scalar-relativistic r2SCAN run on neutral S atom interacting with a neutral Zn atom in vacuum, lowest electronic state found, classical scattering by the repulsive part of the potential, Zn striking S at rest, by laboratory energy (remark: not checked against measurements) finished: nuclear stopping cross section (at 304 eV) = 408 eV Å², nuclear stopping cross section (at 912 eV) = 729 eV Å², nuclear stopping cross section (at 3039 eV) = 1290 eV Å², nuclear stopping cross section (at 9118 eV) = 1820 eV Å²
r2SCAN+rVV10//rev-vdW-DF2 run on the reaction C2H4* → CH2CH* + H* on Al/Rh-terminated RhAl(110) (remark: the same calculation in rev-vdW-DF2 missed its lab check) finished: activation barrier from the adsorbed reactant = 0.71 eV, energy of the transition state relative to the gas-phase reactant = -0.57 eV